Simulation summary

bare Mo(110), C atom (in C12H11Mo; bonded to 2 C and Mo, and to 2 Mo of the surface) of reacted Mo(C6H6)2 (split into C12H11Mo (on Mo) and H (on Mo)), coverage 0.89 per nm² by RPBE ΔSCF on r²SCAN+rVV10 geometries (remark: not checked against measurements; other products may be lower) → core-level C 1s binding-energy shift (relative to C bonded to H, 2 C and Mo in gaseous Mo(C6H6)2, after adding the adsorbate-free surface's work function) -1.23 eV